DFT results

W5Mo (space group Cmmm) | DFT (LDA) | density of states within about 0.4 eV of the Fermi level: 0.521 states/eV per atom
Laves phase CsBi2, neutral Bi(i) defect, 24 atoms/cell | DFT-r2SCAN (remark: doubtful) | density of states within about 0.4 eV of the Fermi level: 0.421 states/eV per atom
ordered WGe0.75Si1.25 (space group Cm) | DFT-r2SCAN | density of states within about 0.4 eV of the Fermi level: 0.138 states/eV per atom
hcp Al (space group P63/mmc), (10-10) surface, 4.9 Å film | WC | density of states within about 0.4 eV of the Fermi level: 0.480 states/eV per atom
TaMoN2 (space group P-3m1), neutral Ta(Mo) defect, 36 atoms/cell | DFT-PBE | density of states within about 0.4 eV of the Fermi level: 0.360 states/eV per atom
ZrTa2Si6 (space group C222), neutral V(Zr) defect, 36 atoms/cell | SCAN | density of states within about 0.4 eV of the Fermi level: 0.272 states/eV per atom
Li2AuGe (space group F-43m), neutral Au(Li) defect (next to 4 Ge and 4 Li), 32 atoms/cell | DFT-r2SCAN | density of states within about 0.4 eV of the Fermi level: 0.225 states/eV per atom
TiHf2NbC4 (space group P-1), B(C) defect (next to 3 Hf, 1 Nb and 2 Ti), on 1 of 16 sublattice sites | DFT-PBEsol | density of states within about 0.4 eV of the Fermi level: 0.235 states/eV per atom
ordered TiSi0.5Ge0.5 (space group C2/m) | DFT-r2SCAN | density of states within about 0.4 eV of the Fermi level: 0.533 states/eV per atom
Ag4AuCuSn6 (space group R-3) | DFT-PBEsol | density of states within about 0.4 eV of the Fermi level: 0.367 states/eV per atom
orthorhombic palladium diselenide | DFT-r2SCAN | density of states within about 0.4 eV of the Fermi level: 0.568 states/eV per atom
ZrCo6Si6 (space group P6/mmm) | DFT (LDA) (remark: doubtful: the average over energy may be far from the value at the Fermi level itself, and can even change the other way) | density of states within about 0.4 eV of the Fermi level: 0.598 states/eV per atom
Fe6Al2C (space group P4/mmm), Mo substituting for Fe (14-fold site), 1 in 24 | DFT-r2SCAN | density of states within about 0.4 eV of the Fermi level: 0.634 states/eV per atom | spin polarisation near the Fermi level: -37.91 % | net spin moment of the cell: 49.89 μB | largest spin moment on one atom: 2.696 μB
VMoN2 (space group P63/mmc) | r²SCAN+rVV10 | density of states within about 0.4 eV of the Fermi level: 0.272 states/eV per atom
rhombohedral Sb (space group R-3m), neutral Sb vacancy, 32-atom cell | vdW-DF | density of states within about 0.4 eV of the Fermi level: 0.339 states/eV per atom
Ga3NAs2 (space group Cm) | DFT (LDA) | density of states within about 0.4 eV of the Fermi level: 0.059 states/eV per atom